Calculated properties

Compound, Symmetry, System, Theory, Theoretical E_gap [eV], measured
Sr2HgSn, I4/mmm, -, BLYP, 0.3, -
Cd4STeSe2, Pm, -, PBE0, 2.1, -
cubic boron arsenide, -, -, GW (G₀W₀@PBE), 1.8, band gap = 1.8 eV (approximate value)
Ag2PdSn, P3m1, "(11-20) surface, thickness t = 4.6 Å", DFT (PBEsol), 0.0, -